DFT results

formula  system  functional  remark  zinc-67 quadrupolar coupling C_Q [MHz]  η (EFG)
low-density a-InGaZnO4 (ρ = 5.53 g/cm³)  Zn atom (bonded to 4 O at 1.89 to 2.16 Å), defect-free, melt-quenched sample 4  r²SCAN  such values missed their lab check; a learned potential made the glass  39.2  0.21